First-principles data

[r2SCAN] Nb-Rh-Ir-Zn compound NbRhIrZn (I4̄m2, no. 119): enthalpy of formation = -0.59 eV/atom
[r2SCAN+rVV10] manganese tin selenide (MnSn₄Se₅) (I4, no. 79): enthalpy of formation = -0.51 eV/atom
[r2SCAN+U] ZnCoGeO₄ (P4₁22, no. 91): enthalpy of formation = -1.73 eV/atom
[r2SCAN] Nb-W-Cr compound Nb₂WCr (P4/mmm, no. 123): enthalpy of formation = 0.10 eV/atom
[r2SCAN] Ti-Ag-Zn compound TiAgZn (P4/nmm, no. 129): enthalpy of formation = -0.11 eV/atom
[r2SCAN] Y2MgN (P63/mmc): enthalpy of formation = -0.92 eV/atom
[r2SCAN] AcZnGeH (P3m1): enthalpy of formation = -0.74 eV/atom
[r2SCAN] Y-Rh-Sn compound Y₃Rh₄Sn₄ (Immm, no. 71): enthalpy of formation = -0.74 eV/atom